We ran HSE06 on the (010) surface of Ge5Te4S (space group Imm2) (ending in Te over Ge, from the bulk band edges) and found that its conduction band minimum below the vacuum level is 3.9 eV.
We ran HSE06 on the (001) face of monoclinic SmMoO₄F (space group P2₁/c) (outermost layer O, subsurface F (out of OF), O (out of OF) and Mo, from the bulk band edges) (remark: 4f levels left out) and found that its conduction band minimum below the vacuum level is 4.4 eV.
When Oᵢ in rhombohedral Ba₂SrTeO₆ (space group R-3) is calculated with r²SCAN with HSE06 band edges, the (1+/0) defect level above the top of the valence band is 1.00 eV, the (1+/0) defect level below the bottom of the conduction band is 4.28 eV, the (0/2−) defect level above the top of the valence band is 3.30 eV and the (0/2−) defect level below the bottom of the conduction band is 1.98 eV.
When the (20-1) face of monoclinic CsTh₂(PO₄)₃ (space group C2/c) (outermost layer O, subsurface O and O) is calculated with r²SCAN, the ESS − EV (filled surface states) is 0.29 eV and the tensile surface stress τ averaged over in-plane directions is 0.8 N/m.
We ran HSE06 on Asᵢ in monoclinic K₃BAs₂ (space group C2/c) (remark: further charges may be stable) and found that its (1+/0) defect level above the top of the valence band is 0.31 eV, its (1+/0) defect level below the bottom of the conduction band is 1.80 eV, its (0/1−) defect level above the top of the valence band is 1.03 eV and its (0/1−) defect level below the bottom of the conduction band is 1.08 eV.
When a random alloy of Ba2YRu0.5Ir0.5O6 (space group Fm-3m) is calculated with r²SCAN, the mixing enthalpy is 0.9 meV/atom, the symmetric Margules parameter W is 0.036 eV per shared site, the net spin magnetic moment per atom is 0.00 μB/atom, the density ρ is 6.90 g cm⁻³ and the (V − V_Vegard)/V_Vegard is 0.0 %.
When the (001) face of orthorhombic HfPdSb (hafnium palladium antimonide) (space group Pnma) (outermost layer Pd, subsurface Sb) is calculated with r²SCAN, the E_vac − EF is 4.3 eV.
When Mn on Sb's site in NaBa4Sb3O12 (space group Im-3m) is calculated with r²SCAN with HSE06 band edges, the (2+/1+) defect level above the top of the valence band is 0.33 eV, the (2+/1+) defect level below the bottom of the conduction band is 3.25 eV, the (1+/0) defect level above the top of the valence band is 1.04 eV, the (1+/0) defect level below the bottom of the conduction band is 2.54 eV, the (0/1−) defect level above the top of the valence band is 1.67 eV and the (0/1−) defect level below the bottom of the conduction band is 1.91 eV.